* Ni<sub>5</sub>La<sub>3</sub>Ge [#74]: GGA-PBE calculated k-mesh bandgap (can be wider than the actual bandgap, values under 0.1 eV given as 0) 0.00 eV
* Nb<sub>2</sub>Fe<sub>2</sub>Zn<sub>2</sub>O<sub>9</sub> [#9]: r2SCAN meta-GGA calculated k-mesh bandgap (can be wider than the actual bandgap, values under 0.1 eV given as 0) 0.53 eV
* GaNiCuF<sub>6</sub> [#150]: r2SCAN meta-GGA calculated k-mesh bandgap (can be wider than the actual bandgap, values under 0.1 eV given as 0) 0.22 eV
* KYMnO4 [Pbcm]: PBE+U calculated k-mesh bandgap (can be wider than the actual bandgap, values under 0.1 eV given as 0) 0.00 eV
* Ru<sub>2</sub>MnO<sub>4</sub> [#141]: r2SCAN meta-GGA calculated k-mesh bandgap (can be wider than the actual bandgap, values under 0.1 eV given as 0) 0.00 eV
* Ni<sub>2</sub>TlYF<sub>8</sub> [#97]: r2SCAN meta-GGA calculated k-mesh bandgap (can be wider than the actual bandgap, values under 0.1 eV given as 0) 1.89 eV
* CrTi<sub>3</sub>Na<sub>2</sub>O<sub>9</sub> [#12]: r2SCAN meta-GGA calculated k-mesh bandgap (can be wider than the actual bandgap, values under 0.1 eV given as 0) 0.58 eV
* Cs4Rb2Mn2O5 [C2/m]: r2SCAN meta-GGA calculated k-mesh bandgap (can be wider than the actual bandgap, values under 0.1 eV given as 0) 0.63 eV